When KNaS (space group P4/nmm, No. 129) is calculated with revPBE0, the θD from the mean sound velocity is 283.4 K.
When SrFe2S4 (space group I4/m, No. 87) is calculated with GGA-PBEsol, the θD from the mean sound velocity is 272.4 K.
When SrAl2C2 (space group P-3m1, No. 164) is calculated with GGA-PBEsol, the θD from the mean sound velocity is 701.2 K.
We ran rigid-ion Morse (force field) on dicalcium silicate (Ca2SiO4) (space group P21/m, No. 11) (remark: doubtful) and found that its θD from the mean sound velocity is 534.7 K.
When In3PAs2 (space group Imm2, No. 44) is calculated with GFN1-xTB (tight binding), the θD from the mean sound velocity is 196.6 K.
We ran HSE on NbRh2Zn (space group I4/mmm, No. 139) and found that its θD from the mean sound velocity is 402.6 K.
We ran HSE12s on WRuCo2 (space group P4/mmm, No. 123) and found that its θD from the mean sound velocity is 539.2 K.
We ran GGA-PBEsol on CsScSe2 (space group R-3m, No. 166) and found that its θD from the mean sound velocity is 247.2 K.
When CGeSi4 (space group Cm, No. 8) is calculated with PET-OMat-S (machine-learned potential), the θD from the mean sound velocity is 601.4 K.
When Sr2LuWO6 (space group C2/m, No. 12) is calculated with GGA-PBEsol, the θD from the mean sound velocity is 383.1 K.
When InCuHfSe3 (space group Cmcm) is calculated with GGA-PBEsol, the θD from the mean sound velocity is 218.5 K.
We ran GGA-PBEsol on Sc2TiRu3Si3 (space group Amm2, No. 38) and found that its θD from the mean sound velocity is 531.1 K.